First-principles data

Ruddlesden-Popper form of Sr$_{4}$Hf$_{3}$O$_{10}$, (001) film at +2% biaxial strain, space group P21/c, the ideal Ruddlesden-Popper cell's axes a ≤ b by PBEsol on r2SCAN+rVV10 geometries (remark: not checked against measurements; the Ruddlesden-Popper cell can't hold tilts that may lower it) → mean Born effective charge of Sr along a 2.45 e, mean Born effective charge of Sr along b 2.45 e, mean Born effective charge of Sr along c 2.56 e, mean Born effective charge of Hf along a 5.61 e, mean Born effective charge of Hf along b 5.61 e, mean Born effective charge of Hf along c 5.45 e